Calculated properties

When Ge4C [C2/m] is calculated with PET-OMat-S (machine-learned potential), the Debye temperature from elastic constants is 395.8 K.
We ran PBEsol on Ge3 Pb3 Sn4 [R3m, No. 160] and found that its density of states within about 0.4 eV of the Fermi energy is 0.177 states/eV per atom and its maximum zone-centre phonon frequency ω_max of the modelled cell is 207.6 cm-1.